When Ba2CaTeO6 (space group Fm-3m) is calculated with r²SCAN, the density is 6.01 g/cm³, the energy above competing phases is -93 meV/atom and the cohesive energy is 5.18 eV/atom. Experiment gives it a density of 6.04 g/cm³ (perovskite-type, X-ray density).
We ran GGA-PBEsol on Na₂Ti₅O₁₁ (space group C2/m, No. 12) and found that its density is 3.78 g/cm³ and its energy above competing phases is 20 meV/atom.
When Hf2CuGe3Te (space group P4/nmm) is calculated with r2SCAN+rVV10, the density is 9.69 g/cm³, the energy above competing phases is 4 meV/atom, the cohesive energy is 5.18 eV/atom and the states at Fermi level is 0.37 per eV per atom.
We ran r2SCAN+U on SrNiTeO₆ (space group P312, No. 149) and found that its density is 5.17 g/cm³ and its energy above competing phases is 5 meV/atom.
We ran r2SCAN+rVV10 on Rb₂Te₃ (space group Cmc2₁, No. 36) and found that its density is 4.54 g/cm³, its energy above competing phases is -19 meV/atom and its cohesive energy is 2.69 eV/atom.
When MgRhIr2O8 (space group Immm) is calculated with r²SCAN, the density is 8.36 g/cm³, the energy above competing phases is 14 meV/atom, the cohesive energy is 4.92 eV/atom and the states at Fermi level is 0.35 per eV per atom.
When NiCuZnGa (space group F-43m, No. 216) is calculated with r²SCAN, the density is 8.76 g/cm³, the energy above competing phases is 55 meV/atom, the cohesive energy is 3.42 eV/atom and the states at Fermi level is 0.32 per eV per atom.
When Y₂PtTe₂ (space group P-3m1, No. 164) is calculated with r2SCAN+rVV10, the density is 6.63 g/cm³, the energy above competing phases is 371 meV/atom and the cohesive energy is 5.13 eV/atom.
We ran vdW-DF3-opt2 on Pb3Ta2SeS3 (space group R3m) and found that its density is 9.19 g/cm³, its energy above competing phases is 25 meV/atom and its states at Fermi level is 0.37 per eV per atom.
We ran r²SCAN on KHf₂Au₃Ga₃ (space group P-6m2, No. 187) and found that its density is 10.40 g/cm³, its energy above competing phases is 24 meV/atom, its cohesive energy is 4.09 eV/atom and its states at Fermi level is 0.50 per eV per atom.
We ran r2SCAN+rVV10 on AgRhTe₄ (space group Cmcm, No. 63) and found that its density is 7.68 g/cm³, its energy above competing phases is 219 meV/atom, its cohesive energy is 3.22 eV/atom and its states at Fermi level is 0.54 per eV per atom.
We ran GGA-PBEsol on Y₅TaN₆ (space group C2/m, No. 12) and found that its density is 7.36 g/cm³, its energy above competing phases is 3 meV/atom and its states at Fermi level is 0.19 per eV per atom.
We ran r²SCAN on KBaB₃O₆ (space group P6₃22, No. 182) and found that its density is 3.39 g/cm³ and its cohesive energy is 6.21 eV/atom.
When MgTe₆O₁₃ (space group R-3, No. 148) is calculated with r²SCAN, the density is 5.76 g/cm³, the energy above competing phases is 1 meV/atom and the cohesive energy is 3.89 eV/atom.
When Ti₈CuC₃N₄ (space group P4₃32, No. 212) is calculated with r²SCAN, the density is 5.39 g/cm³, the cohesive energy is 6.48 eV/atom and the states at Fermi level is 0.334 per eV per atom.
We ran r²SCAN on Ti₂₆CuC₂₆ (space group Fm-3m, No. 225) (ISPIN = 1) and found that its density is 4.91 g/cm³, its cohesive energy is 6.96 eV/atom and its states at Fermi level is 0.221 per eV per atom.